First-principles data

When C2 adsorbed on Ru(0001) is calculated with RPBE//rev-vdW-DF2 (remark: the same calculation in rev-vdW-DF2 missed its lab check), the formation energy (against CH4(g) and H2(g)) is 3.60 eV.
We ran LAK ΔSCF on r²SCAN geometries on an O atom (neighbours Ga at 1.91 Å (which has 4 O), Zn at 1.97 Å (4 O), Zn at 2.05 Å (5 O), In at 2.63 Å (6 O); 1.75 Å from the defect) at an O vacancy (charge +2; the missing O was bonded to 1 In, 1 Ga and 1 Zn; nearest metals Ga at 1.7 Å, Zn at 2.4 Å, In at 2.9 Å, Zn at 3.1 Å and In at 3.6 Å) in a-InGaZnO₄ model prepared by cooling at 270 K/ps (remark: not checked against measurements; a learned potential made the glass; the structure isn't a minimum in HSE06; without the cell's charged background, about 0.2 eV higher per unit of positive charge) and found that its core-level O 1s binding-energy shift (relative to its element's mean in the defect-free film) is 0.49 eV.
When w-ZnO:Ca with Ca at 8.33% of cation sites (stress-free, one quasi-random Zn44Ca4O48 cell, single domain) is calculated with r2SCAN (remark: the same calculation in r2SCAN+rVV10 missed its lab check), the piezoelectric constant d33 is 17.0 pm/V, the piezoelectric constant d31 is -7.8 pm/V, the piezoelectric constant d15 is -12.6 pm/V and the piezoelectric constant d33,f of a clamped film (along c) is 7.74 pm/V.
We ran r²SCAN+rVV10 on the reaction Mo(MeCp)(CO)2(NO) → O* + C8H7MoNO2* (Mo(MeCp)(CO)2(NO) = dicarbonyl(methylcyclopentadienyl)(nitrosyl)molybdenum) on clean Co(0001) (0.84 nm² cell) (remark: not checked against measurements; other bonds change too) and found that its reaction energy (from the separated reactants to the adsorbed products, with the surface annealed) is -5.43 eV.